First-principles data

Within HSE06, a technetium substitutional on silicon in β-Si3N4 (charge -2, spin 1/2, about C1 symmetry) is found to have a summed spin population Σρ(N) of 0.20 electrons, a summed spin population Σρ(Si) of 0.07 electrons and a summed spin population Σρ(Tc) of 0.73 electrons.